| Formula | Space group | Functional | Result |
|---|---|---|---|
| triclinic C16H10HgN4O2 | P-1 | r2SCAN+rVV10 shifted to the HSE06 gap | refractive index at 589 nm in a direction 53° from the a axis 1.62; refractive index at 17° from [001] at a wavelength of 589 nm 2.12; principal refractive index at 589 nm (40° from b) 2.56 |
| monoclinic SnAgBr3 | P2_1/m | r2SCAN+rVV10 shifted to the HSE06 gap | refractive index at 589 nm in a direction 3° from the a axis 2.37; index of refraction for b-polarized light (589 nm) 2.43; refractive index at 589 nm approximately along c* 2.46 |
| monoclinic Mo6ZrCs8O24 | C2/m | r2SCAN shifted to the HSE06 gap | refractive index at 589 nm in a direction 52° from the a axis 1.85; index of refraction for b-polarized light (589 nm) 1.85; refractive index at 34° from [001] at a wavelength of 589 nm 1.87 |
| TlY(SO4)2 | P-3m1 | r2SCAN shifted to the HSE06 gap | ordinary index no at 589 nm (E ⊥ c) 1.63; refractive index nc at 589 nm 1.65 |
| Tl2PtBr2Cl2 | Pmm2 | r2SCAN+rVV10 shifted to the HSE06 gap | a-axis refractive index at 589 nm 2.04; index of refraction for b-polarized light (589 nm) 2.17; refractive index nc at 589 nm 2.17 |
| hexagonal SnCs2Ge3O9 | P6_3/m | r2SCAN shifted to the HSE06 gap | ordinary index no at 589 nm (E ⊥ c) 1.74; refractive index nc at 589 nm 1.77 |
| triclinic CoEr6Br10 | P-1 | r2SCAN+rVV10 shifted to the HSE06 gap | refractive index at 589 nm in a direction 38° from the a axis 2.27; refractive index at 32° from [001] at a wavelength of 589 nm 2.44; n(589 nm, E nearly ⊥ ac) 2.62 |
| trigonal Rb3KTe2O6 | P-3m1 | r2SCAN shifted to the HSE06 gap | ordinary index no at 589 nm (E ⊥ c) 1.77; refractive index nc at 589 nm 1.67 |
| rhombohedral InBS2 | R-3m | r2SCAN shifted to the HSE06 gap | ordinary index no at 589 nm (E ⊥ c) 3.31; refractive index nc at 589 nm 3.11 |
| orthorhombic Zn2RbAsH2 | Cmcm | r2SCAN shifted to the HSE06 gap | a-axis refractive index at 589 nm 2.28; index of refraction for b-polarized light (589 nm) 2.41; refractive index nc at 589 nm 2.48 |
| monoclinic AgLiF4 | C2/c | r2SCAN shifted to the HSE06 gap | index of refraction for b-polarized light (589 nm) 1.64; refractive index at 589 nm approximately along c* 1.83; refractive index at 589 nm in a direction 3° from the a axis 1.92 |
| layered perovskite rubidium lanthanum tantalate | - | r2SCAN shifted to the HSE06 gap | ordinary index no at 589 nm (E ⊥ c) 1.96; refractive index nc at 589 nm 2.01 |
| rhombohedral AuBa2O2Br | R-3m | r2SCAN+rVV10 shifted to the HSE06 gap | ordinary index no at 589 nm (E ⊥ c) 1.97; refractive index nc at 589 nm 1.99 |
| monoclinic CeRbSi2O6 | C2/c | r2SCAN+U shifted to the HSE06 gap | refractive index at 29° from [001] at a wavelength of 589 nm 1.63; refractive index at 589 nm in a direction 38° from the a axis 1.68; index of refraction for b-polarized light (589 nm) 1.68 |
| monoclinic iron orthoniobate | C2/m | r2SCAN+U shifted to the HSE06 gap | refractive index at 589 nm in a direction 17° from the a axis 2.18; principal refractive index at 589 nm (5° from b) 2.25; refractive index at 35° from [001] at a wavelength of 589 nm 2.26 |
| orthorhombic VCs2O4H | Cmc2_1 | r2SCAN shifted to the HSE06 gap | a-axis refractive index at 589 nm 1.75; index of refraction for b-polarized light (589 nm) 1.74; refractive index nc at 589 nm 1.72 |
| monoclinic C5H5CuN3O6 | C2/c | r2SCAN+rVV10 shifted to the HSE06 gap | RI at 589 nm (almost normal to the bc plane) 1.62; refractive index at 3° from [001] at a wavelength of 589 nm 1.78; index of refraction for b-polarized light (589 nm) 1.84 |
| rhombohedral CdTl3Na3Cl8 | R-3m | r2SCAN+rVV10 shifted to the HSE06 gap | ordinary index no at 589 nm (E ⊥ c) 1.86; refractive index nc at 589 nm 1.93 |
| monoclinic SnRbF5 | C2/c | r2SCAN shifted to the HSE06 gap | refractive index nc at 589 nm 1.35; index of refraction for b-polarized light (589 nm) 1.37; refractive index along a* (λ = 589 nm) 1.37 |
| aeschynite-type calcium metatantalate | - | r2SCAN shifted to the HSE06 gap | a-axis refractive index at 589 nm 2.13; index of refraction for b-polarized light (589 nm) 2.16; refractive index nc at 589 nm 2.07 |
| monoclinic AlNSeBr3 | P2_1/c | r2SCAN+rVV10 shifted to the HSE06 gap | index of refraction for b-polarized light (589 nm) 1.94; refractive index at 589 nm in a direction 28° from the a axis 2.15; refractive index at 54° from [001] at a wavelength of 589 nm 2.50 |
| monoclinic C13H10Cl2N2O | C2/c | r2SCAN+rVV10 shifted to the HSE06 gap | refractive index at 25° from [001] at a wavelength of 589 nm 1.70; index of refraction for b-polarized light (589 nm) 1.79; refractive index at 589 nm in a direction 30° from the a axis 2.09 |
| monoclinic ScAu2FeO6 | C2/c | r2SCAN+U shifted to the HSE06 gap | refractive index at 9° from [001] at a wavelength of 589 nm 2.23; RI at 589 nm (almost normal to the bc plane) 2.82; index of refraction for b-polarized light (589 nm) 2.90 |
| monoclinic zirconium trisulphide | P2_1/m | r2SCAN+rVV10 shifted to the HSE06 gap | index of refraction at 589 nm for light polarized perpendicular to the ab-plane 2.78; a-axis refractive index at 589 nm 3.02; index of refraction for b-polarized light (589 nm) 3.16 |